Calculated properties

transition-state theory on r2SCAN+rVV10 predicts that the reaction RuO4 → RuO3* + O* on tungsten (110) surface with an ordered (2×1) oxygen adlayer in three-fold hollows at half-monolayer coverage (at a gas pressure of 10 Pa, in a 1.13 nm² simulation cell) (remark: this method missed its lab check on sticking probabilities; a higher saddle may lie on the way; a lower path may exist; other bonds change too) has a log10 kr (reverse reaction, kr in s⁻¹) at 250 °C of 10.1.
transition-state theory on rev-vdW-DF2//r2SCAN+rVV10 gives the reaction Ru(dmbd)(CO)3 → Ru(dmbd)(CO)2* + CO (Ru(dmbd)(CO)3 = tricarbonyl(2,3-dimethylbutadiene)ruthenium) on TiN(111), with a full layer of NH in the places of the next N (0.93 nm² cell, gas at 10 Pa) (remark: this method missed its lab check on sticking probabilities; a product has no bond to the surface, and might desorb; the saddle may be that of another motion) a log10 kr (reverse reaction, kr in s⁻¹) at 250 °C of 9.9.
transition-state theory on optB88-vdW//r2SCAN+rVV10 gives the reaction Ru(acac)2(CO)2 → Ru(acac)(CO)2* + acac* (Ru(acac)2(CO)2 = bis(acetylacetonato)dicarbonylruthenium) on clean Cu(111) surface (at a gas pressure of 10 Pa, in a 1.48 nm² simulation cell) (remark: r2SCAN+rVV10 missed its lab check on sticking probabilities; a higher saddle may lie on the way) a log10 kr (reverse reaction, kr in s⁻¹) at 250 °C of 8.2.
transition-state theory on HSE06-D3(BJ)//r2SCAN+rVV10 predicts that the reaction Hf(NEtMe)4 → HfC12H32N4(H)* (in which the surface's O-H bond parts, with what it took from the surface in brackets; Hf(NEtMe)4 = tetrakis(ethylmethylamido)hafnium) at a full inhibitor layer of bis(dimethylamino)dimethylsilane (bound by SiMe2(NMe2)2 + H* → SiC4H12N* + C2H7N; 1.7 per nm²) on amorphous HfO2 with 6.7 OH per nm² (1.19 nm² cell, gas at 10 Pa) (remark: not checked against measurements; a product has no bond to the surface, and might desorb; one patch of a glass that a learned potential made; with estimated vibrations) has a log10 kr (reverse reaction, kr in s⁻¹) at 250 °C of 12.0.
transition-state theory on r2SCAN+rVV10 predicts that the reaction RuO4 → RuO3* + O* at a full inhibitor layer of 1-octanethiol (bound by OctSH → C8H17S* + ½ H2; 5.7 per nm²) on clean Ru(0001) surface (at a gas pressure of 10 Pa, in a 1.57 nm² simulation cell) (remark: not checked against measurements; from a constrained structure, not a true saddle; other bonds change too; the inhibitors move aside, over an unknown barrier; the rate leaves out the wait in a deeper state, so may be far too fast; the top may be a constrained point on the way into the layer; with estimated vibrations) has a log10 kr (reverse reaction, kr in s⁻¹) at 250 °C of -17.0.
transition-state theory on rev-vdW-DF2//r2SCAN+rVV10 gives the reaction Mo(PhEt)(PhEt·H)* + H2 → MoH(PhEt)(PhEt·H)* + H* (with that H on an atom that held the fragment) on β-Si3N4(0001) with 6.0 OH and 6.0 NH per nm², carrying the product of O-H* + Mo(PhEt)2 → O-Mo(PhEt)(PhEt·H)* (at a gas pressure of 10 Pa, in a 1.50 nm² simulation cell) (remark: not checked against measurements; a lower path may exist; a product has no bond to the surface, and might desorb; other bonds change too; the reference surface relaxed to a lower form; the slab has a lower form; the surface rearranged as it relaxed) a log10 kr (reverse reaction, kr in s⁻¹) at 250 °C of 1.1.
transition-state theory on rev-vdW-DF2//r2SCAN+rVV10 gives the reaction Ru(tmm)(CO)3 → C7H5O3Ru* + H* (by C-H scission; Ru(tmm)(CO)3 = tricarbonyl(trimethylenemethane)ruthenium) at a full inhibitor layer of acetic acid (bound by AcOH → C2H3O* + O* + ½ H2; 3.9 per nm²), less one molecule per cell, on clean Mo(110) surface (at a gas pressure of 10 Pa, in a 1.54 nm² simulation cell) (remark: not checked against measurements; no path to this product was searched; with estimated vibrations) a log10 kr (reverse reaction, kr in s⁻¹) at 250 °C of 2.8.